## SrAuO2 (space group C2/m), (201) surface
DFT-r2SCAN results
surface energy: 0.77 J/m2

## Ag₈InGa₇O₁₆(11-23) surface (space group R-3m, rhombohedral)
DFT-r2SCAN results
surface energy: 1.29 J/m2

## Sc₄SbS₃(10-12) surface (space group P6₃/mmc, hexagonal)
r2SCAN+rVV10 results
surface energy: 1.09 J/m2

## Sm₂ErGa₂(101) surface (space group P4/mbm, tetragonal)
DFT-r2SCAN results
surface energy: 1.30 J/m2

## Mg₂Co₃Si(01-12) surface (space group R-3m, rhombohedral)
DFT-r2SCAN results
surface energy: 1.84 J/m2

## spinel zinc gallate(110) surface (space group Fd-3m, cubic)
r2SCAN+U results
surface energy: 1.65 J/m2

## MgMn2O4 (space group I41/amd), (001) surface
DFT-r2SCAN results
remark: may be polar
surface energy: 1.13 J/m2

## As₂TeSe₂(401) surface (space group C2/m, monoclinic)
DFT-r2SCAN results
surface energy: 0.08 J/m2